First-principles data

r²SCAN run on intermetallic Pd2Al3 (P-3m1), isolated 0.63 nm thick (11-20) slab, at 300 K, for charge transport in the [1-100] direction in a slab of 3 atomic planes (remark: not checked against measurements) finished: ballistic conductance per width (Fermi level shifted by -0.2 eV) = 5.79 G₀/nm, ballistic conductance per width (Fermi level shifted by -0.1 eV) = 5.79 G₀/nm, ballistic conductance per width (Fermi level shifted by +0.1 eV) = 5.35 G₀/nm, ballistic conductance per width (Fermi level shifted by +0.2 eV) = 4.75 G₀/nm
HSE06 run on rutile SnO2 (P42/mnm), substitutional nitrogen impurity at the oxygen site, spin magnetic moments of 0 and 1 μB in charge states +5 and +4, respectively (remark: it has rearranged away from the named sites; the same atoms are lower as another defect; an unsure charge correction) finished: mass-weighted displacement ΔQ between the charge states (+5/+4) = 4.07 amu^½ Å, largest displacement of an atom between the charge states (+5/+4) = 0.24 Å
PBEsol ΔSCF on r2SCAN+rVV10 geometries run on clean rutile-TiO2(110) slab, C atom (in C6H18HfN3; bonded to 3 H and N; one of 6 alike) of reacted Hf(NMe2)4 (split into C6H18HfN3 (on O and Ti) and C2H6N (on Ti)), areal coverage of 0.87 per square nanometer (remark: its lab check passed, but had no case like this; other products may be lower) finished: core-level C 1s binding energy (from the vacuum level of the adsorbate-free surface, calibrated to one measured line) = 290.95 eV
RPBE//r2SCAN+rVV10 run on clean Si(001)-(2×1) surface with rebonded SB step edges, reaction NH3(g) → NH2* + H* (dissociative adsorption) at the two atoms of the upper terrace's last dimer (bare Si and bare Si), periodic surface cell, 4.73 nm² (remark: r2SCAN+rVV10 missed its lab check on barriers; the steps were kept buckled, though a level form with spins is lower in some methods) finished: activation barrier (from the adsorbed state) = 1.03 eV, transition-state energy (relative to the separated reactants) = -0.05 eV, reverse barrier = 1.61 eV
r2SCAN+rVV10 run on otherwise H-saturated Ge(001)(2×1), reaction SbH3(g) → SbH2* + H* (dissociative adsorption; SbH2 goes to the Sn atom and H to the Ge atom) at the two atoms of one dimer (bare Ge and bare Sn), periodic surface cell, 2.56 nm² (remark: this method missed its lab check on barriers; one fragment hasn't reached its own site; other bonds change too) finished: reverse barrier = 1.26 eV
B2GP-PLYP-D3(BJ)//ωB97X-D3(BJ) run on amidinate-anion loss channel Mg(OH)(Me-amd) + e⁻ → Mg(OH) + Me-amd⁻ for the isolated molecule, Me-amd: N,N'-dimethylacetamidinato (remark: not checked against measurements) finished: thermochemical threshold energy at 0 K = 2.65 eV
r2SCAN with HSE06 band edges run on InAl3P4 (P-43m), Pd on In's site, an ordered alloy finished: zero phonon line (electron capture at charge 0) = 1.20 eV, relaxation energy (electron capture at charge 0) = 0.20 eV, mean phonon energy (electron capture at charge 0) = 36 meV, lower bound on the Huang Rhys factor (electron capture at charge 0) = 5.6, classical barrier to nonradiative capture (electron capture at charge 0) = 1.22 eV, emission width at 300 K (electron capture at charge 0) = 0.26 eV
ωB97X-D3(BJ) run on homogeneous gas-phase protolytic reaction between Ti(OH)3F and H2O producing Ti(OH)4 and HF finished: Ti-F distance (reacting bond in the first reactant) = 1.78 Å, Ti-F Mayer bond order (reacting bond in the first reactant) = 0.90, Hirshfeld charge on the Ti in the first reactant = 0.73 e, H-O distance (reacting bond in the second reactant) = 0.96 Å, H-O Mayer bond order (reacting bond in the second reactant) = 1.00
PW6B95-D3(BJ)//ωB97X-D3(BJ) run on reactant complex for gas-phase oxidative addition of HF to PtCl2(CO)2 to give PtHCl2F(CO)2, calculated as a singlet (remark: not checked against measurements) finished: enthalpy at 298 K relative to the separated reactants = -24.0 kJ/mol
DD-r2SCAN run on zinc oxide (ZnO), substitutional iron impurity at the zinc site, spin magnetic moments of 5 and 4 μB in charge states +1 and 0, respectively (remark: such barriers missed their lab check, and real ones can be far lower) finished: classical capture barrier from the configuration-coordinate curves (electron capture at charge +1) = 0.12 eV, classical capture barrier from the configuration-coordinate curves (hole capture at charge 0) = 1.09 eV
ωB97M-V/SMD//B3LYP-D4 with no outer waters run on [Hg(C3H3O4)(H2O)4]⁺ in aqueous solution, distorted trigonal bipyramidal, singlet, ligand bound by 1 carboxyl O, protonated at carboxyl O; ligand, in any protonation state: malonate finished: intrinsic atomic orbital charge on Hg = 1.48 e, intrinsic atomic orbital charge on the malonate ligand = -0.73 e, mean intrinsic atomic orbital charge per water ligand = 0.06 e, intrinsic atomic orbital charge on the most positive H = 0.437 e
LAK on r2SCAN geometries run on InAlP2 (P-4m2) with a substitutional Zn concentration of 6.8×10²⁰/cm³ (6.25% of Al lattice sites), ordered-alloy model without spin-orbit coupling, periodic arrangement of neutral dopant atoms, undoped bulk r2SCAN cell dimensions (remark: not checked against measurements) finished: Fermi level below the valence band edge = 0.177 eV, Fermi level below the conduction band edge = 2.482 eV
rev-vdW-DF2 run on SiI2N(C(CH3)(NCH(CH3)2))(CH(CH3)2)/CoSi2(110) (Co/Si-terminated) finished: net Bader charge on the adsorbate = -0.28 e, work function change on adsorption (one adsorbate per 1.62 nm²) = -0.92 eV, highest harmonic wavenumber of the adsorbate = 3123 cm-1
r2SCAN ΔSCF run on monoclinic ZrO2(010) slab contacted on both sides by TiN(001), with a surplus of 5.5 O atoms nm⁻², O atom (bonded to 3 Zr at 2.10 to 2.26 Å and 1 Y at 2.25 Å; bonded to the added Y; 4.5 Å into the monoclinic ZrO2(010) from the electrode's outer plane) at Y on Zr's site (2.9 Å into the monoclinic ZrO2(010) from the electrode's outer plane) in a stack (remark: atoms' shifts narrowly missed their lab check; one small model of the interface) finished: core-level O 1s binding-energy shift (relative to the same atom without the defect) = -0.13 eV
HSE06 run on gallium nitride (GaN), substitutional aluminum impurity at the gallium site complexed with a substitutional magnesium impurity at the gallium site, charge 0, spin 1/2, about C1 symmetry, nucleus: N with 3 Ga at 1.90 to 1.91 Å and 1 Mg at 2.05 Å, with the most spin (remark: may not be the lowest state of this charge; not fully relaxed; the cell is far too small for this state) finished: net p spin on the atom (in its PAW sphere) = 0.042 electrons
B3LYP-D4/C-PCM run on first activated complex formed as HF splits the hafnium–oxygen bond of Hf(OH)3-OHf(OH)3 (a cluster mimicking HfO2) in aqueous solution, no further explicit waters, etchant at 1 mol/L, a path on which the metal first binds the new group; at this point: Hf-F forms and H transfer finished: Hf-O distance (bond to the leaving group) = 1.979 Å, magnitude of the imaginary frequency = 67 cm-1, Hf-F distance (forming bond) = 3.156 Å, angle between the forming bond and the bond to the leaving group = 83 degrees